Calculated properties

CuGaCl₄ in I4̄ / HSE06 / computed minimum vertical band gap 3.905 eV
rock-salt calcia, [110] axis strained uniaxially by -1.6% / M11-L / computed minimum vertical band gap 4.598 eV [measured: unstrained CaO (NaCl type, Fm-3m): smallest direct gap = 6.88 eV (single crystal, 2 K, direct gap at X point)]